Calculated properties

Task: estimate the PBEsol ΔSCF on r²SCAN geometries result for an N atom (bonded to 5 Ta at 2.20 to 2.24 Å; in the electrode's outer plane) in a stack of amorphous HfO2 capacitor with TaN(001) electrodes (remark: atoms' shifts narrowly missed their lab check; one small model of the interface).
Answer: N 1s XPS peak position in binding energy (E_F = 0, calibrated to one measured peak) 397.68 eV, N 1s CLS vs. mean BE inside the electrode -0.48 eV, N 1s core-level shift in the initial-state approximation, referenced to the mean line inside the electrode -0.55 eV and N 1s ΔBE (screening contribution, vs. electrode-interior average) 0.07 eV

Task: estimate the ωB97M-V without VV10//ωB97X-D3(BJ) result for gaseous Ti(SiH3)Cl3 (name: trichloro(silyl)titanium) (remark: not checked against measurements).
Answer: orientationally averaged static electronic polarizability 16.6 Å³

Q: What does CCSD(T)//PBE0-D3(BJ) give for the gas-phase reaction W(CO)5(PEt3) → W(CO)4(PEt3) + CO?
A: The bond dissociation enthalpy, ΔH_298 is 179.3 kJ/mol.

Task: estimate the LAK on r²SCAN geometries result for a Ga atom (with a share of the trapped electrons; neighbours O at 1.82, 1.91 and 1.92 Å; nearest metal Zn at 2.34 Å; 4.51 Å from the defect) at interstitial H (charge -1; as a hydroxyl; nearest metals Ga at 2.4 Å, Zn at 2.5 Å, Ga at 2.5 Å, Zn at 2.7 Å and Zn at 2.8 Å) in amorphous InGaZnO4 cooled from the melt at 3 K/ps (remark: such values missed their lab check; a learned potential made the glass; it may ionize in a larger cell; metals trap two of the electrons, and in HSE06 such forms are almost never as stable as charge +1; includes a lasting rearrangement of the glass).
Answer: ⁷¹Ga C_Q -27.2 MHz and η_Q 0.37

Task: estimate the r²SCAN+rVV10 result for a free-standing (010) film of 6 cation layers cut from polar orthorhombic (Pca21) HfO2 (polar axis c, in-plane lattice relaxed, with areas as cut, bare) (remark: not checked against measurements; the k-mesh can miss a band edge).
Answer: EA (bulk band edge, mean of both faces) 2.94 eV

Q: What does DFT-LDA give for P42/nmc-phase Hf0.5Zr0.5O2 (tetragonal) (unstressed, disorder represented by a single Hf16Zr16O64 quasirandom cell) (remark: not checked against measurements)?
A: The one third of the trace of the optical dielectric tensor is 5.41.

Q: What does r2SCAN meta-GGA give for the Co interstitial (Co_i) in cassiterite (tin(IV) oxide)?
A: The shortest Co–O bond length, q = +3 is 1.85 angstrom and the shortest Co–O bond length, q = +2 is 1.91 angstrom.

Q: What does DD-r²SCAN give for N on O's site next to Si on Hf's site in HfZrO4 (space group Pc) (an ordered alloy, in its lowest form at each charge) (remark: its two charges lie on unlike sites or axes; not checked against measurements)?
A: The (3+/2+) level relative to the valence band maximum is 2.35 eV, the ∂(ε(+3/+2) − E_VBM)/∂P is 27 meV/GPa and the pressure coefficient of E_C − ε(+3/+2) is -13 meV/GPa.

Task: estimate the ωB97M-V//ωB97X-D3(BJ) result for dissociative electron attachment to gas-phase Ni(O)H yielding H⁻ and NiO (remark: not checked against measurements; a ground state's spin is unsure).
Answer: 0 K thermochemical threshold energy 1.41 eV

Task: estimate the HSE06-D3(BJ)//r²SCAN+rVV10 result for the reaction Li* + F* + Ga(NMe2)3(g) → Li vacancy + Li(NMe2)(g) + GaF(NMe2)2(g) at a top Li atom (originally bonded to 5 F) on LiF(100) (1.18 nm² cell) (remark: r2SCAN+rVV10 missed its lab check on which materials etch).
Answer: overall reaction energy, normalized per atom removed 5.21 eV

Q: What does DFT (PBEsol) give for F interstitial at the (112)[1-10] symmetric tilt GB in C11b MoSi2 (1 solute atom per 0.82 nm²) (remark: not checked against measurements)?
A: The change in Griffith work of interfacial separation per solute atom (Rice-Wang, negative if embrittling), solute at the energetically preferred site on either fracture surface is -2.88 eV.

Task: estimate the DFT (PBEsol) result for Ar on Ru's site at the basal ⟨a⟩ edge dislocation in elemental ruthenium (space group P6_3/mmc, #194) (b = 1/3⟨11-20⟩, ξ ∥ ⟨1-100⟩, gliding on (0001), periodic images of the defect 9.3 Å apart along the line) (remark: the same calculation in r2SCAN missed its lab check in other metals).
Answer: dislocation binding energy E_b (E_b > 0 means attraction) 3.58 eV

Q: What does ωB97M(2)//PBE0-D3(BJ) give for the gas-phase reaction SiH2(NMe2)2 → Si(NMe2)2 + H2?
A: The reaction enthalpy change, ΔH_rxn (298 K) is 132.4 kJ/mol.

Task: estimate the DFT (PBEsol) result for AlN (wurtzite), Zr content 12.5% of cation sites, compensating cation vacancies 4.17% of cation sites (no applied stress, one quasirandom Al40Zr6N48 supercell, single-domain homogeneous reversal by way of the h-BN-type structure) (remark: the same calculation in r2SCAN+rVV10 missed its lab check; real films switch at far lower fields).
Answer: theoretical intrinsic coercivity from the steepest slope of the polarization-reversal path, forward 16.8 MV/cm and backward-switching intrinsic E_c, from the steepest gradient of the energy–polarization path 16.5 MV/cm

Q: What does rev-vdW-DF2 give for the band of the bend of OH bonded to Si (the lower in wavenumber of 2 such; one mode per cell) at the reacting site before the step O-H* + O-Hf(C5H5)(NMe2)2* → (O)2Hf(C5H5)(NMe2)* + HNMe2 (earlier: HfCp(NMe2)3 binds at O-H and loses NMe2 as HNMe2) on amorphous SiO2 surface with 4.1 OH groups per nm² (computational cell 1.5 nm² in area) (remark: such values missed their lab check in r2SCAN+rVV10; one small patch, and a learned potential made the glass)?
A: The harmonic vibrational frequency is 1047 cm^-1.

Task: estimate the HSE06 on r²SCAN geometries result for S-doped InGaZnO4 (R3m, 6.25% of O sites substituted, 3.1×10²¹ cm⁻³) (crystal with Ga and Zn in separate layers, periodic array of neutral dopants, site beside 1 Ga and 3 Zn, at the undoped r2SCAN lattice, site symmetry 3m, no spin-orbit coupling) (remark: this method missed its lab check; another form is close in energy, and other methods may prefer it).
Answer: calculated change in the gap between the host-like VBM and CBM on doping -0.450 eV

Task: estimate the HSE06 hybrid DFT result for the F interstitial (F_i) in alpha-quartz germanium(IV) oxide (most stable configuration on the diffusion path) (remark: a rival form or path lies close; not checked against measurements).
Answer: relaxation volume for q = -1, E_F at the VBM 14.6 Å³ and relaxation volume at charge -1, Fermi level at the bottom of the conduction band 5.6 Å³

Q: What does B2GP-PLYP-D3(BJ)//ωB97X-D3(BJ) give for the gas-phase dissociation ZnEtCl → ZnCl + C2H5 (remark: not checked against measurements)?
A: The bond strength (BDE, 0 K) is 2.89 eV.

Q: What does PBEsol ΔSCF on r²SCAN+rVV10 geometries give for a C atom (bonded to H, O and 2 C; one of 4 alike) of intact adsorbed Hf(OiPr)4 on (0001) surface of β-Si3N4 with NH2 and NH coverages of 6.0 and 6.0 nm⁻² (at a coverage of 0.67/nm²) (remark: not checked against measurements)?
A: The core-level C 1s binding-energy shift (relative to C bonded to H, O and 2 C in gaseous Hf(OiPr)4) is -1.32 eV.

Task: estimate the r²SCAN-D4//ωB97X-D3(BJ) result for gaseous Ni(EtCp)(OH) (name: (ethylcyclopentadienyl)(hydroxo)nickel) (remark: the singlet is spin-contaminated, so the true gap is probably about twice this).
Answer: S–T gap E_singlet − E_triplet (without ZPVE) 0.39 eV

Q: What does r²SCAN ΔSCF on HSE06 geometries give for an O atom (bonded to 3 Si at 1.77 to 1.80 Å; 0.2 Å from the defect's centre; 3.6 Å into the amorphous Si4O5N2 from the interface) at an N vacancy (charge +1; 3.7 Å into the amorphous Si4O5N2 from the interface) in a stack of Si4O5N2/Si(001) (remark: atoms' shifts narrowly missed their lab check; one small model of the interface; atoms move off their sites)?
A: The O 1s core-level shift relative to the same atom in the defect-free structure is 3.28 eV.

Q: What does PBEsol on r²SCAN+rVV10 geometries give for (Al + Ta)-doped rutile TiO2 (8-f.u. cell, Ti sites substituted with 4 Al and 4 Ta) (most stable configuration found, fully relaxed, P-421m symmetry, ideal rutile axes, a ≤ b) (remark: not checked against measurements)?
A: The average a-axis dynamical effective charge of oxygen is -2.47 e, the mean oxygen dynamical effective charge along the b axis is -2.47 e and the mean oxygen Born dynamical charge along c is -2.61 e.

Q: What does r²SCAN+rVV10 give for the band of the scissor of OH2 bonded to Zn (4 modes per cell) on hydroxylated (10-10) surface of wurtzite ZnO (3.0 terminal OH/nm², 3.0 bridging OH/nm², 3.0 H2O/nm²) (computational cell 1.3 nm² in area) (remark: not checked against measurements)?
A: The absolute IR intensity A per cell (E-field perpendicular to the surface) is 2.4 km/mol.

Q: What does r2SCAN meta-GGA give for a N-on-Ga antisite defect (N_Ga) in gallium mononitride (charge 0, C3v symmetry, local vibrational mode: the 4th highest of 4 found about its light atoms, 2-fold degenerate, in a phonon gap) (remark: its lab check passed, but had no case like this; the structure may be metastable in r2SCAN; further local modes may be missing; may depend on the cell's size and k-points)?
A: The harmonic wavenumber shift Δν for ¹⁵N-for-¹⁴N substitution at the defect's nitrogen atom is -3.4 cm^-1.